Computed values

1. CsCu3P2 (P63/mmc): HSE06 calculated energy band gap 0.7 eV
2. chalcopyrite CuGaS2 (I-42d): r2SCAN ion-clamped dielectric constant (r²SCAN) 7.41; vs lab value: electronic permittivity = 6.15 (chalcopyrite)
3. BiLiNa2O4 (P2/c): r2SCAN average volume per atom 12 Å3/atom
4. Mn4O8Sr (I4/m): r2SCAN+U calculated energy band gap 0.0 eV
5. Ba2F6Zn (Cmce): r2SCAN average volume per atom 15 Å3/atom
6. BiHf2NbO8 (P1): r2SCAN density 8.69 g/cm^3, energy above the convex hull of competing phases 55 meV/atom, cohesion energy 6.68 eV/atom
7. Mn2Zn4As2Te3 (I-4m2): r2SCAN+rVV10 magnetization M 0.0 μB/atom
8. Ba2MgF6 (Fm-3m): HSE06 calculated energy band gap 8.7 eV